* monoclinic LiBPO4F (Cc): r2SCAN E_f -2.58 eV/atom